Computed values

Al$_{2}$Co$_{2}$Ti in I4mm, no. 107 | r²SCAN | ΔE$_{f}$: -0.4 eV atom⁻¹
AlN$_{3}$Ti$_{4}$ MAX phase | r²SCAN | ΔE$_{f}$: -1.6 eV atom⁻¹
In$_{3}$PtSn$_{2}$Y$_{3}$ in P$\bar{6}$2m, no. 189 | GGA-PBEsol | ΔE$_{f}$: -0.7 eV atom⁻¹
CoPdTiZr in P4mm, no. 99 | GGA-PBEsol | ΔE$_{f}$: -0.5 eV atom⁻¹
In$_{2}$Pt$_{2}$Sr in P2$_{1}$/m, no. 11 | vdW-DF-cx (remark: doubtful: it includes the strain energy of another functional's geometry) | ΔE$_{f}$: -0.7 eV atom⁻¹
B$_{2}$GaN$_{3}$ in Amm2, no. 38 | rev-vdW-DF2 | ΔE$_{f}$: -0.9 eV atom⁻¹
Ge$_{4}$SSe$_{3}$ in Cmc2$_{1}$, no. 36, 2D sheet, 1-layer-thick film | HSE (remark: doubtful: it includes the strain energy of another functional's geometry) | ΔE$_{f}$: -0.2 eV atom⁻¹
Cl$_{6}$Li$_{2}$Os in R$\bar{3}$, no. 148 | TM (remark: doubtful: it includes the strain energy of another functional's geometry) | ΔE$_{f}$: -1.1 eV atom⁻¹
LaCe2Fe3Ge9 in Fmm2 | DFT-LDA | ΔE$_{f}$: -0.6 eV atom⁻¹
CeP$_{4}$Rh$_{4}$Y$_{3}$ in C2, no. 5 | r²SCAN | ΔE$_{f}$: -1.4 eV atom⁻¹
Ag$_{5}$Zr$_{3}$ in P4/mmm, no. 123 | HSE (remark: doubtful: it includes the strain energy of another functional's geometry) | ΔE$_{f}$: 0.0 eV atom⁻¹
Ag$_{2}$Al$_{9}$Cu$_{4}$ in C2, no. 5 | PET-OMAD-S (machine-learned potential) | ΔE$_{f}$: -0.1 eV atom⁻¹